Calculated properties

LAK on r2SCAN geometries run on a-InGaZnO (In:Ga:Zn = 2:1:1), H atom (neighbours In at 1.77 Å (which has 5 O); nearest O at 2.78 and 2.90 Å) at interstitial H (charge -1; as H on metal; nearest metals In at 1.8 Å, In at 2.7 Å, Zn at 2.8 Å, Zn at 2.9 Å and Zn at 3.5 Å) (remark: such values missed their lab check, which had only other elements; a learned potential made the glass; usually not the lowest form at this charge) finished: quadrupolar coupling C_Q(²H) = 0.059 MHz, quadrupole asymmetry parameter η = 0.01
PBE0-D3(BJ)//ωB97X-D3(BJ) run on metathesis reaction WOCl4 + In(CH3)3 → WO(CH3)Cl3 + In(CH3)2Cl in the gas phase (remark: not checked against measurements) finished: enthalpy change at 298 K from the separated reactants to the singlet activated complex of step 2 of 2 = -28.5 kJ mol⁻¹